First-principles data

We ran HSE06 on a 2D slab of Sn₂GeSe₆ in C2/m, #12 (2 ML) and found that its conduction band minimum below the vacuum level is 5.4 eV.
When the (112̄0) surface of scandium aluminum nitride ScAlN₂ in P3m1, #156 (10.0 Å thick layer) is calculated with revPBE, the conduction band minimum below the vacuum level is 1.5 eV.
We ran LDA on Fe at a substitutional site in copper (Cu) (1-in-27 replacement) and found that its spin polarization around the Fermi energy is -32.02 %, its M_tot per cell is 3.074 μB and its maximum local spin moment is 2.697 μB.
We ran WC on Co substituting for Fe in epsilon-FeSi in P213 (25% Co) (remark: doubtful: the moment doesn't fit the electron count, so bands are partly filled on this k-mesh) and found that its M_tot per cell is 2.421 μB and its maximum local spin moment is 0.758 μB.